Computed values

crystal & system & theory & r(Mo-C) (center to ligand) [Å] & Mo–P interatomic distance [Å] & C–Mo–P angle [deg] \\
\hline
gaseous Mo(CO)(PMe3)⁺ & sextet, cation of: carbonyl(trimethylphosphine)molybdenum & ωB97X-D3(BJ) & 2.235 & 2.567 & 180 \\